{"formula": "Al(C2H5)I2* → AlI2* + C2H5* reaction on aluminum-terminated γ-TiAl(110)", "xc": "r2SCAN+rVV10//rev-vdW-DF2", "remark": "the same calculation in rev-vdW-DF2 missed its lab check; the saddle has no imaginary mode on a rigid slab; the slab's lower magnetic state isn't used", "activation barrier from the adsorbed reactant [eV]": 0.23, "energy of the transition state relative to the gas-phase reactant [eV]": -1.86}
{"formula": "HCl* dissociation to Cl* and H* on Ru/Si-terminated RuSi(110) (CsCl structure)", "xc": "r2SCAN+rVV10//rev-vdW-DF2", "remark": "the same calculation in rev-vdW-DF2 missed its lab check", "activation barrier from the adsorbed reactant [eV]": 0.13, "energy of the transition state relative to the gas-phase reactant [eV]": -0.20}
{"formula": "the reaction SiH2F* → SiHF* + H* on Si-terminated NbSi2(10-12)", "xc": "optB88-vdW//rev-vdW-DF2", "remark": "the same calculation in rev-vdW-DF2 missed its lab check; further bonds break past the saddle", "activation barrier from the adsorbed reactant [eV]": 0.32}
{"formula": "the reaction CH3C* → CH2C* + H* on Al/Ni-terminated NiAl(110)", "xc": "optB88-vdW//rev-vdW-DF2", "remark": "the same calculation in rev-vdW-DF2 missed its lab check", "activation barrier from the adsorbed reactant [eV]": 0.94}
{"formula": "the reaction Rh(C2H5)Cl2* → RhCl2* + C2H5* on Rh(111)", "xc": "optB88-vdW//rev-vdW-DF2", "remark": "the same calculation in rev-vdW-DF2 missed its lab check", "activation barrier from the adsorbed reactant [eV]": 0.55}
{"formula": "CH2CHCH2* -> CH2CHCH* + H* on RhSi(011) with the MnP structure, Si-terminated, in the b < a < c setting", "xc": "r2SCAN+rVV10//rev-vdW-DF2", "remark": "the same calculation in rev-vdW-DF2 missed its lab check", "activation barrier from the adsorbed reactant [eV]": 0.99}
{"formula": "*C2H4 → *CH2CH + *H over Mo(111)", "xc": "optB88-vdW//rev-vdW-DF2", "remark": "the same calculation in rev-vdW-DF2 missed its lab check", "activation barrier from the adsorbed reactant [eV]": 0.74, "energy of the transition state relative to the gas-phase reactant [eV]": -0.75}
{"formula": "C6* (chain) → CCCC* + C2* on Co/Si-terminated CoSi(100)", "case": "chain-C6: a chain of bare carbon atoms", "xc": "rev-vdW-DF2", "remark": "this method missed its lab check; the barrier may be far too high, as the path may not begin at the reactant's lowest pose", "activation barrier from the adsorbed reactant [eV]": 0.99}
{"formula": "CH3CH_ads → CH2CH_ads + H_ads on silicon-terminated TaSi2(10-12)", "xc": "RPBE//rev-vdW-DF2", "activation barrier from the adsorbed reactant [eV]": 0.79}
{"formula": "reaction Ru(cymene)(chd)* → Ru(cymene)* + chd* on Ru(0001)", "case": "chd: 1,3-cyclohexadiene, cymene: p-cymene", "xc": "r2SCAN+rVV10//rev-vdW-DF2", "remark": "the same calculation in rev-vdW-DF2 missed its lab check; the path may rise further; only an estimate, as no saddle converged", "activation barrier from the adsorbed reactant [eV]": 1.21, "energy of the transition state relative to the gas-phase reactant [eV]": -1.13}
{"formula": "MoO2I2_ads → MoOI2_ads + O_ads on silicon-terminated Mo3Si(110)", "xc": "RPBE//rev-vdW-DF2", "remark": "it probably has a faster way to split", "activation barrier from the adsorbed reactant [eV]": 0.67, "energy of the transition state relative to the gas-phase reactant [eV]": -1.11}
{"formula": "Ti(HI)NI2* → TiNI2* + HI* on N/Ti-terminated TiN(100)", "xc": "rev-vdW-DF2", "remark": "this method missed its lab check; a bond is so stretched that an adsorbate may be little more than its pieces", "activation barrier from the adsorbed reactant [eV]": 0.22}
{"formula": "the reaction Al(N(CH3)2)2(EtCp)* → Al(N(CH3)2)(EtCp)* + N(CH3)2* on Al/Ir-terminated IrAl(110)", "xc": "RPBE//rev-vdW-DF2", "activation barrier from the adsorbed reactant [eV]": 1.06, "energy of the transition state relative to the gas-phase reactant [eV]": 0.06}
{"formula": "dissociation of adsorbed CH2C(CH)CH2 into adsorbed CH2CCH2 and CH on the Si-terminated (112) surface of tetragonal WSi2", "xc": "RPBE//rev-vdW-DF2", "remark": "the barrier may be too low, as DFT didn't follow the whole path", "activation barrier from the adsorbed reactant [eV]": 1.55}
{"formula": "CH3C(C)CH2_ads → CH3C(C)CH_ads + H_ads on aluminum-terminated RuAl(100)", "xc": "r2SCAN+rVV10//rev-vdW-DF2", "remark": "the same calculation in rev-vdW-DF2 missed its lab check", "activation barrier from the adsorbed reactant [eV]": 1.30}
{"formula": "H loss from Si3H8* to form SiH3SiHSiH3* and H* on the Si-terminated (112) facet of tetragonal-phase MoSi2 already carrying 16.9 Si adatoms per nm²", "case": "in-plane cell area 1.24 nm²", "xc": "optB88-vdW//rev-vdW-DF2", "remark": "the same calculation in rev-vdW-DF2 missed its lab check on clean surfaces' barriers; the surface itself rearranges; the layer rearranges into a lower form than its reference; the layer has a lower arrangement that the search missed; counts from the reactant's rearranged layer", "activation barrier from the adsorbed reactant [eV]": 0.41, "reverse activation barrier from the separately adsorbed products [eV]": 1.78}
{"formula": "*CH3CH2OH → *CH3CHOH + *H over Cu(111)", "xc": "rev-vdW-DF2", "remark": "this method missed its lab check", "activation barrier from the adsorbed reactant [eV]": 1.32, "energy of the transition state relative to the gas-phase reactant [eV]": 0.84}
{"formula": "dissociation of Mo(NH)(CO)2* into Mo(NH)(CO)* and CO* on Mo/N-terminated β-Mo2N(001)", "xc": "optB88-vdW//rev-vdW-DF2", "remark": "the same calculation in rev-vdW-DF2 missed its lab check", "activation barrier from the adsorbed reactant [eV]": 0.52}
{"formula": "Ni(CH2CHCH2)_ads → Ni(CH2CHCH)_ads + H_ads on silicon-terminated NiSi2(111)", "xc": "r2SCAN+rVV10//rev-vdW-DF2", "remark": "the same calculation in rev-vdW-DF2 missed its lab check; the barrier may be too low, as DFT didn't follow the whole path", "activation barrier from the adsorbed reactant [eV]": 2.01}
{"formula": "surface reaction COH_ads → OH_ads + C_ads over Co(0001)", "xc": "r2SCAN+rVV10//rev-vdW-DF2", "remark": "the same calculation in rev-vdW-DF2 missed its lab check", "activation barrier from the adsorbed reactant [eV]": 1.64}
{"formula": "reaction cyclo[CH(SiH2)CHCHCHCH]* → cyclo[CH(SiH)CHCHCHCH]* + H* on Si-terminated ZrSi2(021) (axes c < a < b)", "xc": "optB88-vdW//rev-vdW-DF2", "remark": "the same calculation in rev-vdW-DF2 missed its lab check", "activation barrier from the adsorbed reactant [eV]": 0.58}
{"formula": "transfer of NH from adsorbed Hf(NH) to the Hf/N-terminated HfN(100) surface, leaving Hf*", "xc": "rev-vdW-DF2", "remark": "this method missed its lab check; the program warned about an electronic state", "activation barrier from the adsorbed reactant [eV]": 2.36}
{"formula": "surface reaction Ta(HF)NF3* → TaNF3* + HF* on the N termination of ε-phase TaN(10-11)", "xc": "optB88-vdW//rev-vdW-DF2", "remark": "the same calculation in rev-vdW-DF2 missed its lab check; freeing the products takes more than this barrier; only an estimate, as no saddle converged; a reactant or product has no intact minimum; further bonds break past the saddle", "activation barrier from the adsorbed reactant [eV]": 0.02}
{"formula": "reaction AlH(CH3CH(CH3)O)* → Al(CH3CH(CH3)O)* + H* on Al-terminated Al3Ti(110)", "xc": "r2SCAN+rVV10//rev-vdW-DF2", "remark": "the same calculation in rev-vdW-DF2 missed its lab check", "activation barrier from the adsorbed reactant [eV]": 0.90}